Calculated properties

crystal, space group, case, theory, result
PuBr3-type neodymium bromide, -, "two-dimensional (2D) nanosheet, layer count 2", rVV10+SOC, largest local spin magnetic moment μ_spin 2.905 μ_B; maximum magnitude of the site-projected orbital moment 1.200 μ_B
ordered WS0.5Se0.5Te, P3m1, "chlorine substitutional on sulfur (ClS), 1-in-4 replacement", HSE06+D3(BJ), substitution energy 1.86 eV